[HSE06] zincblende gallium(III) arsenide, boron dopant on a gallium site neighboring hydrogen at an interstitial site, charge 0, spin 1/2, about C3v symmetry, nucleus: Ga with 4 As at 2.43 to 2.45 Å, 2.43 Å from the atom with the most spin, mean of 3 alike (remark: the isotropic part lacks core polarization): ⁶⁹Ga A-tensor eigenvalue of least magnitude = -53.7 MHz, ⁶⁹Ga A-tensor eigenvalue of intermediate magnitude = -54.9 MHz, gallium-69 hyperfine parameter along the principal axis of strongest coupling = -55.4 MHz
[r2SCAN with half a core hole] amorphous In-Zn-O with In:Zn = 2:1, O atom (neighbours In at 2.00 Å (which has 4 O), In at 2.08 Å (5 O), In at 2.11 Å (5 O)), defect-free, melt-quenched sample 7, broadened by 1 eV, energy scale aligned to the experimental peak of ZnO (remark: such values missed their lab check; a learned potential made the glass): photon energy at which the O K-edge absorption cross section first reaches 0.25 Mb = 530.74 eV, normalized first moment of the O K-edge XAS spectrum over 528–548 eV = 538.47 eV, energy of the 1st of 3 peaks in the oxygen K-edge X-ray absorption spectrum = 532.2 eV, energy position of oxygen K-edge XANES peak 2 of 3 = 536.7 eV, O K-edge XANES peak position (peak 3 of 3) = 544.4 eV
[RPBE on rescaled r2SCAN geometries] titanium disilicide [Fddd], unsupported (010) film with a thickness of 0.62 nm, made, 9-atomic-layer slab, a shortest and c longest, Si termination on both sides, each cut 0.72 Å above the next Ti plane, ordered N overlayer adsorbed on the top side at a coverage of 4.9 atoms nm⁻², T = 300 K, I ∥ [10-1] (remark: not checked against measurements; partly reconstructed from the ideal cut): ballistic electrical conductance per unit transverse length = 2.69 G₀/nm, conductance per unit cross-section in the ballistic limit = 0.334 ×10¹⁵ S/m², ballistic G/A as a fraction of the bulk value = 0.580, electrical conductivity normalized to the bulk value for the same constant relaxation time = 0.225, ballistic conductance normalised by that of the bare film for the same transport direction = 0.738
[RPBE ΔSCF on r2SCAN+rVV10 geometries] Rh(111) (clean surface), surface Rh atom (bonded to 9 Rh, and to C of the adsorbate; 0.1 Å above the adsorbate-free surface's top heavy atom) beside the adsorbed product of the step SiMe3* → SiMe2* + Me* (earlier: SiMe3(NMe2) dissociates at its bond to NMe2), adsorption density 1.01 nm⁻² (remark: its lab check passed, but had no case like this; the product may have lower forms): Rh 3d5/2 core-level binding energy relative to E_F (calibrated against one experimental peak) = 307.09 eV, Rh 3d5/2 BE shift from the substrate signal = -0.13 eV
[HISS + transition-state theory with r2SCAN prefactors] Cl at an interstitial site in amorphous In-Zn oxide (In:Zn = 1:2 at. ratio), average over sites (remark: a learned potential made the glass; not checked against measurements; a lower hop is often missed; one hop doesn't show how mobile it is): log₁₀(k/s⁻¹) for the lowest-barrier Cl hop to another site, q = -1, 100 °C = -1.5, log₁₀(k/s⁻¹) for the lowest-barrier Cl hop to another site, q = -1, 250 °C = 2.5, log₁₀(k/s⁻¹) for the lowest-barrier Cl hop to another site, q = -1, 400 °C = 4.7
[PBEsol] amorphous SiO2 with 4.1 OH/nm², band of the bend of OH bonded to Si (the lower in wavenumber of 2 such; 3 modes per cell) at the reacting site before the step O-H* + O-Ru(C5H5)* → (O)2Ru* + CpH (earlier: RuCp2 binds at O-H and loses Cp as CpH), supercell cross-section 1.5 nm² (remark: such values missed their lab check in r2SCAN+rVV10; one small patch, and a learned potential made the glass): intensity-weighted harmonic frequency ΣI_iω_i/ΣI_i = 837 cm-1
[rev-vdW-DF2//r2SCAN+rVV10] unpassivated Pt(111) surface, reaction Me* → CH2* + H* (ligand's decomposition on a metal; following CH4 → Me* + H), periodic surface cell, 1.07 nm² (remark: its electronic state is in doubt): reaction barrier = 0.76 eV, reverse activation energy = 0.57 eV
[HSE06] 4H-silicon carbide, titanium dopant on a silicon site neighboring hydrogen at an interstitial site, 4H polytype, charge 0, spin 1/2, on the quasi-cubic site of Si, about Cs symmetry, nucleus: Ti with 1 H at 1.78 Å and 5 C at 1.98 to 2.55 Å, part of the defect and with the most spin (remark: not checked against measurements; this charge is never the stable one): ⁴⁷Ti QCC = 58.0 MHz, electric field gradient asymmetry parameter = 0.25